Calculated properties

compound & case & method & mean length of the bonds involved in the stretch [Å] \\
\hline
(101) surface of α-cristobalite SiO$_{2}$ with 4.9 Q³ silanols/nm² & band of the antisymmetric C-H stretch of CH3 bonded to Si (6 modes per cell) at the reacting site before the step O-SiMe3* + SiCl4 → O-SiCl3* + SiMe3Cl (earlier: SiMe3(NMe2) binds at O-H and loses NMe2 as HNMe2), 1.6 nm² cell & HSE06-D3(BJ) & 1.094 \\